According to vdW-DF-C09, Zn3CdGe4N8 (P1) (remark: doubtful: it includes the strain energy of another functional's geometry) has a mixing energy relative to ZnGeN2 and CdGeN2 in the Pna21 structure of 15.18 meV atom⁻¹.